Computed values

compound, space group, system, method, result, expt.
ordered MgSe0.4Te0.6, "I-4m2, no. 119", -, GGA-PBEsol, heat of formation -0.96 eV/atom, -
tetragonal perovskite TiBaO3, -, +1% biaxial strain in the (001) plane, GGA-PBEsol, unit-cell parameter a 4.007 Å; cell parameter along the c axis 4.020 Å; mass density 5.999 g cm⁻³; mean nearest-neighbor separation 2.101 Å; d_min(Ti–first shell) 1.847 Å; longest Ti–neighbour distance in the first coordination sphere 2.173 Å, "unstrained TiBaO3 (P4mm): a = 3.99 Å, density = 5.9 g/cm³"